DFT results

BaTaSbO6 in P312, trigonal by MACE-MPA-0 (machine-learned potential) -> bulk modulus B 84 GPa
Y3NbO7 in C2221 by DFT-PBEsol -> hole effective mass (harmonic mean over directions) 1.872 m_e, isotropic shear modulus μ (Hill approximation) 80.82 GPa, VRH-averaged elastic modulus E 204.7 GPa, maximum zone-centre phonon frequency ω_max of the modelled cell 850.1 cm-1, ν_VRH 0.266, aggregate compressional wave velocity VP 6.824 km s⁻¹ [experimental value: Y3NbO7 (Fm-3m): Young's modulus = 236 GPa]
Ba2NiF6, (0001)-oriented film, approximately 9 Å thick, indexed in the unit cell of the ordered structure by DFT-r2SCAN -> IP 4.54 eV
TaRhCu4 in F-43m, cubic by DFT-PBEsol -> cell volume per atom 12.4 Å^3/atom